DFT results

Crystal & Space group & Case & Method & Surface energy γ [J m⁻²] \\
\hline
trinickel disulphide & R32 & (0001) slab, film thickness 9.3 Å & PET-OMat-S (machine-learned potential) & 1.13 \\